## rhombohedral BiScS3 (R3c, no. 161), migration of the scandium vacancy, ion charge: 3, path: the easiest that leads in all three directions
r2SCAN on a learned potential's paths results
energy barrier to migration in three dimensions using only the diffusing ion's own sites: 2.55 eV